Calculated properties

At the r2SCAN level, La8ZnAl2 (Immm) shows a calculated density of 5.98 g/cm3. At the r2SCAN level, TiNiRhSn (F-43m) shows a calculated density of 9.12 g/cm3.